First-principles data

With DFT (r2SCAN), we obtain for an O atom (bonded to 1 In and 3 Zn; 3.56 Å from the defect) at interstitial H (charge -1; as a hydroxyl; nearest metals Ga at 2.4 Å, Zn at 2.5 Å, Ga at 2.5 Å, Zn at 2.7 Å and Zn at 2.8 Å) in a-InGaZnO4 model prepared by cooling at 3 K/ps (remark: not checked against measurements; a learned potential made the glass; it may ionize in a larger cell; metals trap two of the electrons, and in HSE06 such forms are almost never as stable as charge +1; includes a lasting rearrangement of the glass; without the cell's charged background, about 0.2 eV higher per unit of positive charge; with the core hole its sign may differ) an initial-state O 1s binding energy relative to the average for oxygen in the defect-free film of -0.12 eV and an initial-state ΔBE(O 1s) vs. the same atom without the defect of -0.15 eV.
Calculations on an O atom (neighbours Ga at 1.87 Å (which has 4 O), Ga at 1.90 Å (4 O), In at 2.23 Å (5 O), In at 2.62 Å (5 O); 2.4 Å from the defect) at an O vacancy holding one H (charge +1; as H on metal; the missing O was bonded to 3 In; nearest metals In at 2.0 Å, In at 2.2 Å, In at 2.2 Å, Ga at 3.0 Å and Zn at 3.1 Å) in amorphous indium gallium zinc oxide with an atomic ratio of In:Ga:Zn = 4:2:3 with DFT (r2SCAN) (remark: not checked against measurements; a learned potential made the glass; without the cell's charged background, about 0.2 eV higher per unit of positive charge; with the core hole its sign may differ) yield an initial-state O 1s binding energy relative to the average for oxygen in the defect-free film of 0.49 eV and an initial-state ΔBE(O 1s) vs. the same atom without the defect of 0.59 eV.